HSE06 predicts that Ga3 Pd2 U1 (P6/mmm) (remark: not the ground state) has a density of states within about 0.2 eV of the Fermi level of 0.287 states/eV per atom, a spin polarisation near the Fermi level of -6.20 % and a largest spin moment on one atom of 2.506 μB. In the lab, Ga3 Pd2 U1 (BaB2Pt3 type, P63/mmc) shows an ordered moment of 0.5 μB (for U, neutron diffraction).